First-principles data

* RbSc(SeO3)2 in P63mc: r2SCAN 1D u_rms(Rb) at 0 K 0.051 Å, 1D u_rms(Sc) at 0 K 0.044 Å, 1D u_rms(Se) at 0 K 0.040 Å, 1D u_rms(O) at 0 K 0.070 Å
* Ni(ClO4)2 in R-3, at 300 K: r2SCAN+rVV10 median v_g (heat carriers, lowest-κ direction) 1.3 km/s, τ_median of heat carriers along the axis of smallest κ 4.0 ps
* Ca4PtAu3 in Pmm2: r2SCAN EFG V_zz (Pt) -11.4 ×10²¹ V/m², EFG asymmetry parameter η at the Pt site 0.79
* P-3m1 Ge2Sb2Te5(0001)/Fm-3m PbSe(111) heterointerface: r2SCAN+rVV10 with HSE06 band edges (remark: this method missed its lab check) band offset CBM(Ge2Sb2Te5) − CBM(PbSe) -0.23 eV
* Y3RhIr2Zn2Sn in Amm2, 193Ir Mössbauer spectrum: r2SCAN Mössbauer quadrupole splitting of iridium 4.27 mm/s, EFG V_zz (Ir) 27.1 ×10²¹ V/m², EFG asymmetry parameter η at the Ir site 0.37
* triclinic strontium manganese oxide Sr16Mn8O29 in P1: r2SCAN Curie-Weiss temperature θ_CW -94 K
* monoclinic intermetallic Sc4RhIr in C2/c: r2SCAN EFG V_zz (Ir) 13.6 ×10²¹ V/m², EFG asymmetry parameter η at the Ir site 0.57, magnitude of e²qQ/h at the Ir site 268 MHz, max. NQR freq. (Ir) 141 MHz
* amorphous SnO2, Ni on Sn's site: HSE06 (remark: this method missed its lab check; a learned potential made the glass) standard deviation over sites of the vertical charge transition level above the VBM, charge -2 to -1 0.43 eV
* gillespite-type SrCrSi4O10, at 300 K: r2SCAN+U median phonon scattering time for heat-carrying modes in the direction of best heat conduction 0.91 ps
* monoclinic intermetallic Ba2IrZn2 in C2/m: r2SCAN EFG V_zz (Ir) 18.6 ×10²¹ V/m², EFG asymmetry parameter η at the Ir site 0.51, magnitude of e²qQ/h at the Ir site 366 MHz, max. NQR freq. (Ir) 191 MHz
* trigonal rubidium vanadium oxide Rb3V5O14 in P31m, at 300 K: r2SCAN polycrystalline lattice thermal conductivity (100 nm grain size) 1.1 W m⁻¹ K⁻¹, heat-capacity-weighted anharmonic phonon linewidth as a percentage of frequency 4.7
* orthorhombic francium manganese fluoride FrMn2F6 in Imma: HSE06 theoretical smallest direct gap 1.07 eV, bandgap calculated with spin–orbit coupling (SOC) 1.07 eV